Simulation summary

At the r2SCAN meta-GGA level, the F-decorated Ge dangling-bond defect (two Ge-Ge back bonds, one Ge-O back bond) close to the Ge(001)-GeO₂ interface (at a depth of 0.8 Å in the Ge from interface 1) (remark: one site in one model; shallow levels aren't counted; a lower structure may be missing) shows an equilibrium charge state for any Fermi level position in the Ge gap of 0.00 e.